Computed values

Ga1 Mg1 Pd1 Rh1 [F$\bar{4}$3m, no. 216], neutral V$_{Pd}$, periodic cell with 32 atoms by r2SCAN meta-GGA → mean outward shift of the defect site's first shell of neighbours -0.114 Å, largest shift of a host atom 0.188 Å
Hf1 Pt1 Se6 Sn1 [R3, no. 146], 2D form, 2-layer-thick film by optB88-vdW → ionization potential 5.91 eV
Bi5 La6 Sb1 [C2/m, no. 12], As$_{Bi}$ (site 1 of 3), 1 out of 15 by HSE06 hybrid DFT → substitution energy -0.76 eV
Ge1 I6 Mn2 [P$\bar{3}$1m, no. 162] by DFT-LDA (remark: not the ground state; doubtful) → electron effective mass 1.92 m_e
Hf3 Pd2 Ti1 (110) surface [P4mm, no. 99], film 9.1 angstroms in thickness by SG4 (remark: doubtful: it includes the strain energy of another functional's geometry) → surface energy 2.09 J/m2
AgCu3Al12 [Fmmm], Fe substituting for Cu (next to 4 Ag and 8 Al), 1 in 6 by MS1 → density of states within about 0.4 eV of the Fermi level 0.316 states/eV per atom
Ga2TeS [P-3m1], sheet, 1 layer by HSE06+D3 → computed smallest direct gap 1.715 eV, hole mass (harmonic mean over directions) 0.184 m_e
Cu3 Zr1 (0001) surface [P6$_{3}$/mmc, no. 194], film 8.4 angstroms in thickness by GAM (remark: doubtful: it includes the strain energy of another functional's geometry) → surface energy 1.69 J/m2
C1 Ge2 La2 Mn2 (010) surface [C2/m, no. 12], film 4.1 angstroms in thickness by DFT (PBEsol) → density of states within about 0.2 eV of the Fermi level 0.860 states/eV per atom, spin polarisation near the Fermi level -9.64 %, largest spin moment on one atom 1.835 μB
Ga1 In1 O4 Pb1 [Imma, no. 74] by HSE06 hybrid DFT (remark: doubtful: the cell and its end members may not have kept one structure) → energy of mixing from PbIn2O4 and PbGa2O4 in the Fd-3m structure -20.84 meV/atom
Ca1 La5 (110) surface [P4/mmm, no. 123], film 10.3 angstroms in thickness by r2SCAN meta-GGA → mean distance to the nearest neighbour 3.602 Å, distance between the film's outermost nuclei 8.240 Å, shortest distance between two atoms 3.523 Å
BeGePAs [I212121], Si substituting for P, 1 in 16 by HSE06 hybrid DFT → computed widest gap near the Fermi level 1.153 eV, computed gap between filled and empty levels 0.000 eV
B2 Pt6 Y1 [P6/mmm, no. 191], neutral V$_{Y}$, relative to the pure elements, supercell of 54 atoms by SCAN+rVV10 (remark: doubtful: it includes the strain energy of another functional's geometry) → formation energy 6.52 eV
Pd1 Pt2 (110) surface [I4/mmm, no. 139], film 5.9 angstroms in thickness by HSE06 hybrid DFT → density of states within about 0.2 eV of the Fermi level 1.004 states/eV per atom
Al3 Fe1 Sc12 [P4/mmm, no. 123], Mn$_{Sc}$ (site 2 of 5), 1 out of 24 by DFT (PBEsol) → substitution energy 0.74 eV
Hf2 O5 Zn1 [Cmcm, no. 63] by MACE-MPA-0 (machine-learned potential) → shear modulus (Hill average) 52.04 GPa, Young's modulus (Hill average) 137.9 GPa, highest zone-centre vibration of the computed cell 644.1 cm⁻¹, Poisson's ratio (Hill average) 0.326, longitudinal speed of sound in a polycrystal 5.152 km/s, transverse speed of sound in a polycrystal 2.620 km/s